| compound | functional | remark | enthalpy of reaction at 298 K [kJ/mol] |
|---|---|---|---|
| bimolecular gas-phase exchange CrO$_{2}$Cl$_{2}$ + AlH$_{3}$ → CrH(O)$_{2}$Cl + AlH$_{2}$Cl | PW6B95-D3(BJ)//ωB97X-D3(BJ) | not checked against measurements; a species has a lower, rearranged form | -74.0 |